DFT results

Compound; Space group; System; Functional; Remark; Result; experiment
ilmenite-type ZnSiO3; R-3; +2% biaxial strain in the (10-10) plane; DFT (r2SCAN); -; calculated minimum direct energy gap 4.497 eV; -
AgNiRhCl6; P-31m; on the lattice of KNiRhCl6; hybrid DFT (HSE06); -; calculated energy band gap 2.41 eV; -
In5SbAlP7; R3m, #160; -; hybrid DFT (HSE06); doubtful: it includes the strain energy of another functional's geometry; E_form -0.21 eV per atom; -
BS; Fmm2, #42; constrained to the BSe lattice; HSE06+BSE; -; median of the energy distribution of optical transitions 6.227 eV; -
Ti5Ru4Al; P4/mmm; -; hybrid DFT (HSE06); -; lowest ω_opt(Γ) (< 0 if imaginary) 78.02 1/cm; -
AgCuZnSnTe4; Aem2; -; DFT (PBEsol); -; E_form -0.15 eV per atom; -
Ti4MoCo; Cmmm, #65; -; DFT (PBEsol); -; "density of electronic states g(E) within roughly 0.2 eV on either side of the Fermi level 1.377 states/eV per atom; shear modulus (VRH average) 55.47 GPa; polycrystalline Young's modulus (Hill) 148.4 GPa; Poisson's ratio (Hill) 0.338; vL (polycrystal) 5.896 km/s; transverse sound velocity vt of the polycrystalline aggregate 2.920 km/s"; -
Sr4Zn3Ga; Pmm2, #25; -; DFT (r2SCAN); -; Debye temperature ΘD from the average sound velocity 192.2 K; -
TiCr2; Fd-3m, #227; pressurized to 4 GPa; DFT (r2SCAN); -; calculated energy band gap 0.00 eV; -
ilmenite-type ZnTiO3; -; (0001) biaxial strain, ε = +2%; hybrid DFT (HSE06); -; calculated energy band gap 4.78 eV; unstrained ZnTiO3 (R-3): band gap 3.1 eV
Li2HPS4; P1, #1; -; hybrid DFT (HSE06); doubtful: two programs disagree under PBEsol; "lattice constant a 5.385 Å; b-axis lattice constant 5.493 Å; min. H–1NN distance 1.348 Å; distance from H to its farthest first-shell neighbor 1.348 Å"; -
Ge2ZrF8; C2/m; -0.5% uniaxial strain along [010]; hybrid DFT (HSE06); -; calculated energy band gap 5.53 eV; -
HfTi2VO8; C222, #21; -; DFT (r2SCAN); -; largest local spin magnetic moment μ_spin 0.938 μB; -
HfZrTaS6; P3m1, #156; pressurized to 2 GPa; r²SCAN+rVV10; -; density of electronic states g(E) within roughly 0.2 eV on either side of the Fermi level 0.287 states/eV per atom; -
Ag3VO4; I-42m, #121; -; DFT (LDA); -; calculated minimum direct energy gap 0.651 eV; -
C10H6F6N2O2; P-1, #2; pressurized to 6 GPa; mTASK; -; calculated minimum direct energy gap 3.909 eV; -